Simulation summary

Q: What does MACE-MPA-0 (machine-learned potential) give for TaVMoO8 in Cm (-2.25% (010) biaxial strain, out-of-plane dimension fixed)?
A: The energy relative to the unstrained cell is 13.59 meV/atom and the mean in-plane stress, positive in tension is -7.506 GPa.